- K3Ta3O6(BO3)2 in P-62m: DD-r2SCANH with spin-orbit coupling energy by which the lowest direct gap exceeds the band gap with the DD-r2SCANH functional 0.18 eV